DFT results

## gas-phase loss of pyridine from SbCl3(py), py: pyridine
B2GP-PLYP-D3(BJ)//ωB97X-D3(BJ) results
remark: not checked against measurements
bond dissociation energy at 0 K: 0.57 eV

## a-SiO2 (4.1 OH/nm²), band of the antisymmetric deformation of CH3 bonded to C (mixed with the antisymmetric deformation of CH3 bonded to N; scissor of CH2 bonded to C and N; 5 modes per cell) at the reacting site before the step (O)2Hf(NEtMe)2* + H2O → (O)2Hf(NEtMe)(OH)* + HNEtMe (earlier: Hf(NEtMe)4 binds at O-H and loses NEtMe as HNEtMe, then the grafted group loses NEtMe as HNEtMe to another O-H), cell area 1.5 nm²
r2SCAN+rVV10 results
remark: such values missed their lab check in r2SCAN+rVV10; one small patch, and a learned potential made the glass
intensity-weighted centroid of the harmonic frequencies: 1488 cm^-1
harmonic wavenumber after deuteration (H → D): 1068 cm^-1